1. amorphous indium gallium zinc oxide with an atomic ratio of In:Ga:Zn = 3:1:1, Zn atom (bonded to 4 O at 1.93 to 2.01 Å), defect-free, quenched sample 7: r2SCAN with semicore states (remark: such values missed their lab check; a learned potential made the glass) quadrupole coupling C_Q of ⁶⁷Zn 14.4 MHz
2. short-circuited Mo(110)/ZrO2(001)/Mo(110) capacitor with a polar Pca2_1 film, 8 cation planes thick, bcc Mo strained to fit the film, abrupt single-domain model, polarization counted from cubic fluorite, with 1 O removed for each outermost cation at its top interface, at the top electrode: PBEsol on r2SCAN+rVV10 geometries (remark: the same calculation in r2SCAN+rVV10 missed its lab check; includes any change in the interface's bonding) change in the electron barrier on polarization switching (pointing away from the electrode minus toward it) 0.64 eV
3. quartz (SiO2) (No. 154), complex of gallium replacing silicon and an interstitial sodium atom, charge +1, spin 1/2, about C1 symmetry, nucleus: O with 1 Si at 1.60 Å and 1 Ga at 1.78 Å, 2.73 Å from the atom with the most spin: r2SCAN on HSE06 geometries (remark: HSE06, which gave the structure, may spread the hole too far; in a test radical the isotropic part was over 25% off the all-electron value) isotropic ¹⁷O hyperfine coupling a -13.1 MHz, axial ¹⁷O hyperfine coupling b (A∥ = a + 2b) -21.6 MHz
4. third transition state in the aqueous cleavage of the Si-O bond of SiF3-OSn(OH)3 (a cluster model of a silicate of Sn) by HF, 3 further explicit waters, etchant at 1 mol/L, associative path; at this point: Si-O forms: B3LYP-D4/C-PCM Si-O distance (bond to the leaving group) 1.725 Å, magnitude of the imaginary frequency 68 cm-1, Si-O distance (forming bond) 3.006 Å, angle between the forming bond and the bond to the leaving group 72 degrees